Calculated properties

Compound	Space group	System	Theory	Result
Er3Cu4Ge4	Immm	(1 2 1)-oriented surface	DFT-r2SCAN	surface energy 1.32 J/m²
TiWNi6	P-6m2	(0001) surface	DFT-r2SCAN	adsorption energy of whole H2O in r2SCAN -0.90 eV